Simulation summary

Crystal; System; Theory; Remark; a-axis Born effective charge averaged over the K atoms [e]; avg. K Born effective charge (BEC, bb component) [e]; Site-averaged BEC of K along c [e]; a-axis Born effective charge averaged over the Ti atoms [e]; avg. Ti Born effective charge (BEC, bb component) [e]; Site-averaged BEC of Ti along c [e]
perovskite CaTiO3 with Ca partly replaced by 1 Bi and 1 K in 8 formula units; lowest-energy arrangement found, fully relaxed cell, space group Pmm2, pseudocubic a ≤ b ≤ c; PBEsol on r2SCAN+rVV10 geometries; "not checked against measurements; functionals give different space groups"; 1.12; 1.19; 1.23; 6.67; 6.29; 5.62